Simulation summary

Calculations on PbSe₂Te₂Zn₃ in Cm, no. 8 with PET-OMAD-S (machine-learned potential) yield a min. optical phonon freq. at Γ (imag. as negative) of 26.24 cm⁻¹.
With rVV10, we obtain for OsOI2 in Immm a min. optical phonon freq. at Γ (imag. as negative) of 59.32 cm⁻¹.
With DFT (r2SCAN), we obtain for MgGeN2 in R3m (+1% uniaxial strain along [0001]) a min. optical phonon freq. at Γ (imag. as negative) of 162.4 cm⁻¹, an average κ_L at 300 K of 53.40 W/mK, a lattice thermal conductivity perpendicular to the c axis at 300 K of 61.09 W/mK, a κ_L,c(300 K) of 38.03 W/mK and an average κ_L at 300 K (isotopically pure) of 60.59 W/mK.
Calculations on B₂NP in P4̄m2, no. 115 (+3% (110) biaxial strain) with DFT-PBEsol yield a min. optical phonon freq. at Γ (imag. as negative) of 246.9 cm⁻¹.
With PET-OMat-S (machine-learned potential), we obtain for In3SbTe2 in Immm (at 1 GPa) a min. optical phonon freq. at Γ (imag. as negative) of 31.40 cm⁻¹.
Calculations on Al₂C₄Mo₃W₃ in P3̄m1, no. 164 with PET-OMat-S (machine-learned potential) yield a min. optical phonon freq. at Γ (imag. as negative) of 46.66 cm⁻¹.
With DFT (r2SCAN), we obtain for TlCdAsCl6 in P312 a min. optical phonon freq. at Γ (imag. as negative) of 28.30 cm⁻¹, a mean electronic dielectric constant ε_∞ of 3.658, an orientationally averaged refractive index in the long-wavelength limit of 1.913 and a double refraction (n_e − n_o) of -0.071.
With hybrid DFT (HSE06), we obtain for GaTaV in Imma, no. 74 a min. optical phonon freq. at Γ (imag. as negative) of 113.9 cm⁻¹.
Calculations on Hf₂PtSe₈Sn in P2/m, no. 10 (-2.4% uniaxial deformation along [100]) with rVV10 yield a min. optical phonon freq. at Γ (imag. as negative) of -63.78 cm⁻¹.
Calculations on NbPdTa₂ in P4/mmm, no. 123 with DFT-PBEsol yield a min. optical phonon freq. at Γ (imag. as negative) of 88.38 cm⁻¹.
With DFT (r2SCAN), we obtain for Al₄As₂InP₃ in Imm2, no. 44 (-2.4% (001) biaxial strain) a min. optical phonon freq. at Γ (imag. as negative) of 65.15 cm⁻¹.
With DFT-PBEsol, we obtain for Co₄NbSc in F4̄3m, no. 216 (+2% (110) biaxial strain, out-of-plane dimension fixed) a min. optical phonon freq. at Γ (imag. as negative) of 73.59 cm⁻¹.
With hybrid DFT (HSE06), we obtain for Mg3CdTe4 in P-4m2 a min. optical phonon freq. at Γ (imag. as negative) of 38.56 cm⁻¹.
Calculations on S₃Sc₂Y in P3̄m1, no. 164 with DFT-PBEsol yield a min. optical phonon freq. at Γ (imag. as negative) of 135.5 cm⁻¹.
Calculations on FNTh in R3̄m, no. 166 (+0.75% (0001) biaxial strain) with DFT-PBEsol yield a min. optical phonon freq. at Γ (imag. as negative) of 99.35 cm⁻¹.
With DFT (r2SCAN), we obtain for Mg₂N₄SiSn in I4̄2m, no. 121 (-1.5% uniaxial deformation along [100]) a min. optical phonon freq. at Γ (imag. as negative) of 209.2 cm⁻¹, a mean electronic dielectric constant ε_∞ of 4.928 and an orientationally averaged refractive index in the long-wavelength limit of 2.220.
Calculations on InGa3P2Sb2 in R3m (+4.5% shear strain between [11-20] and [1-100]) with SOGGA yield a min. optical phonon freq. at Γ (imag. as negative) of 26.33 cm⁻¹.
With MACE-MPA-0 (machine-learned potential), we obtain for N₄NbTaV₂ in Pmm2, no. 25 a min. optical phonon freq. at Γ (imag. as negative) of 134.9 cm⁻¹.
Calculations on AsAuCs₂ in Cmcm, no. 63 with PET-OMAD-S+D3(BJ) (machine-learned potential) (remark: doubtful: it relaxed to a cell whose proportions differ from the given one's by over 8%) yield a min. optical phonon freq. at Γ (imag. as negative) of 38.10 cm⁻¹.
Calculations on AlMg₃Sc₄ in P4/mmm, no. 123 with MACE-MPA-0 (machine-learned potential) yield a min. optical phonon freq. at Γ (imag. as negative) of 93.42 cm⁻¹.
Calculations on CaCdZnS3 in Cm with PET-OMAD-S (machine-learned potential) yield a min. optical phonon freq. at Γ (imag. as negative) of 50.06 cm⁻¹.
Calculations on Ge₂La₂Se in R3̄m, no. 166 (under +2.25% shear between [0001] and [112̄0]) with PET-OMat-S (machine-learned potential) yield a min. optical phonon freq. at Γ (imag. as negative) of 82.66 cm⁻¹.
With DFT-PBEsol, we obtain for SeZn (under uniaxial strain of +2.25% in the [110] direction, other dimensions fixed) a min. optical phonon freq. at Γ (imag. as negative) of 198.2 cm⁻¹.
With HSE06+D3, we obtain for Ga2TeS4 in C2/m a min. optical phonon freq. at Γ (imag. as negative) of -44.26 cm⁻¹.